First-principles data

GGA-PBEsol run on trigonal RuNi intermetallic (P3m1), (11-20)-oriented surface, 3.9 Å thick layer finished: work function = 4.55 eV
SevenNet-l3i5+D3(BJ) (machine-learned potential) run on monoclinic rubidium potassium gallium hydride Rb3KGa4H4 (Pm) finished: bulk modulus = 31 GPa